According to rev-vdW-DF2, the band of the O-H stretch of hydrogen-bonded OH bonded to Si (one mode per cell) at the reacting site before the step O-Ru(C5H5)* + H2O → O-Ru(OH)* + CpH (earlier: RuCp2 binds at O-H and loses Cp as CpH) on α-cristobalite SiO2(101) with 4.9 single silanols per nm² (1.6 nm² cell) (remark: not checked against measurements) has an out-of-plane IR intensity per cell of 20 km/mol.